Crystal & Symmetry & Theory & Result \\
\hline
Eu1 Ge2 Mo2 N1 & P4/mmm & r2SCAN & colour CIELAB (L*) 78; colour CIELAB (a*) -4; colour CIELAB (b*) 4; colour CIELAB (C*) 6 \\
PbPa2MoO8 & Cmmm & r2SCAN & magnetic moment 0.00 μB/atom \\